DFT results

According to GGA-PBE, B2 LuAu in Pm-3m has a cell parameter a of 3.536 angstrom. In experiments on it, a = 3.495 Å (CsCl type, 298 K). According to rev-vdW-DF2, the (11-20) facet of rhombohedral Al4C3 (6.7 Å film) has a calculated Eg^dir of 1.654 eV.